First-principles data

GaHg2AgS4 in I-42m, no. 121 / evGW@r2SCAN / calculated Eg: 0.98 eV
SnMgNa2Se4 in I-4, no. 82, 1.5 GPa / HISS / calculated Eg: 3.02 eV
In2Y2S in R-3m, no. 166, (0001)-plane biaxial strain: +2% / HSE06 hybrid DFT / calculated Eg: 0.00 eV
cesium auride (CsAu) in Fm-3m, no. 225 / optPBE-vdW / calculated Eg: 2.20 eV; vs observed: CsAu (CsCl type, Pm-3m): optical gap 2.6 eV (298 K)
LaH2I in R-3m, no. 166, strained +4.5% in shear between [11-20] and [1-100] / LDA (VWN) / calculated Eg: 1.93 eV
Li2HfCl6 in R-3, -3% uniaxial strain along [11-20] / DD-r2SCANH / calculated Eg: 7.27 eV
HfNiBi in F-43m, -1.5% biaxial strain in the (110) plane / HSE06 hybrid DFT / calculated Eg: 0.00 eV
stannite-type HgCu2SiTe4 / B3LYP / calculated Eg: 1.13 eV
Zn2HgMg2Se5 in R3m, no. 160 / r2SCAN+D3(BJ)+SOC / calculated Eg: 0.98 eV
LaH2Br in R-3m, no. 166, 1.5 GPa / r2SCAN+D3(BJ) / calculated Eg: 2.68 eV
SnCs2ClBr5 in I4mm, no. 107 / TASK / calculated Eg: 2.76 eV
antiperovskite La3InO in Pm-3m, +1.5% uniaxial strain along [110] / HSE06 hybrid DFT / calculated Eg: 0.00 eV; vs observed: unstrained La3InO (perovskite, Pm-3m): band gap 0 eV (a metal, no gap)
Y3CoAl3Sn2 in P-62m / optB88-vdW / calculated Eg: 0.00 eV
Al2RhRu3Ti2 in I-4m2, no. 119 / r2SCAN meta-GGA / calculated Eg: 0.00 eV
GaZnSr in P6_3/mmc, no. 194 / HSEsol (remark: doubtful: it relaxed to a cell whose proportions differ from the given one's by over 8%) / calculated Eg: 0.00 eV
Al2Ga2Cd3ZnCa2 in C2, no. 5 / HSE06 hybrid DFT / calculated Eg: 0.00 eV